1. CrVF6Cl2 (Fm-3m): PBE net magnetic moment 0.30 μB/atom